First-principles data

With r2SCAN, we obtain for RbKMg2Sb2 (P4mm) a volume of 33 Å³ per atom. Calculations on trigonal TaSnS₃Te (P3m1) with rVV10 yield an energy of formation of -0.6 eV per atom. Calculations on tetragonal K₂TeBr₄I₂ (I4/m) with r2SCAN+rVV10 yield a computed band gap of 1.9 eV. With HSE06, we obtain for cubic RhBiSe (P2₁3) (under 10 GPa) a lowest optical phonon at the zone centre (negative if imaginary) of 85.09 cm⁻¹.